Calculations on orthorhombic Al4Ir3RhCo2 [Amm2] with DFT-r2SCAN yield a D(E) averaged from about 0.2 eV below to about 0.2 eV above EF of 0.632 states/eV per atom. With DFT-HSE06, we obtain for tetragonal CaAgTeF [P4/nmm] (remark: doubtful) a directional harmonic mean hole mass ⟨1/mh*⟩⁻¹ of 0.618 m_0.